Computed values

| Formula | Space group | Case | Method | Remark | Result |
|---|---|---|---|---|---|
| extra O atom at an interstitial site near the amorphous HfO2/amorphous SiO2 interface | - | amorphous HfO2 side of interface 2, depth 2.1 Å, bound to 1 Hf and 1 Si in the 0 charge state, 2 Hf and 1 Si in the -2 state | HSE06 | one site in one model; a metastable level; the defect moves or rebonds away from this site; its depth differs with its charge; this method missed its lab check; includes rebonding | configuration coordinate displacement ΔQ for the 0/-1 transition 21.8 amu^½ Å |
| β-Ga2O3 | C2/m | C-Li pair (C_O–Li_i), charge +1, on the O site with 3 Ga at 1.84 to 1.94 Å, atom: Ga with 3 O at 1.82 to 1.93 Å, 1 C at 1.93 Å and 1 Li at 2.47 Å, 1.9 Å from the defect | PBEsol ΔSCF on r2SCAN geometries | such values missed their lab check, which had only other elements | Ga 2p core-level shift relative to the same site in the perfect crystal 0.00 eV; Ga 2p binding energy minus its site-averaged value in the defect-free lattice 0.06 eV |
| amorphous Ga-Zn mixed oxide with a molar Ga-to-Zn ratio of 1:1 | - | Ga atom (bonded to 5 O; 2.46 Å from the defect) at interstitial H (charge -1; as a hydroxyl; nearest metals Zn at 2.2 Å, Zn at 2.4 Å, Ga at 2.5 Å, Ga at 3.0 Å and Ga at 3.0 Å) | r2SCAN | not checked against measurements; a learned potential made the glass; metals trap two of the electrons; includes a lasting rearrangement of the glass; without the cell's charged background, about 0.2 eV higher per unit of positive charge; with the core hole its sign may differ | initial-state Ga 1s core-level shift (CLS) from the mean Ga binding energy in the defect-free film 0.28 eV; initial-state Ga 1s core-level binding energy shift relative to the same atom in the defect-free structure 0.27 eV |
| PtAl2 | Fm-3m | CaF2-type, tensile loading along [111] at a fixed hydrostatic tensile stress of 2 GPa, remaining stresses relaxed, σ and ε referenced to the hydrostatic state | r2SCAN | past the first instability in r2SCAN | d(Pt–Al) of the most stretched bond at tensile strain ε = 17.5% 2.857 Å; d(Pt–Al) of the most stretched bond at tensile strain ε = 20% 2.916 Å; d(Pt–Al) of the most stretched bond at tensile strain ε = 22.5% 2.980 Å; d(Pt–Al) of the most stretched bond at tensile strain ε = 25% 3.051 Å; d(Pt–Al) of the most stretched bond at tensile strain ε = 27.5% 3.129 Å; d(Pt–Al) of the most stretched bond at tensile strain ε = 30% 3.214 Å |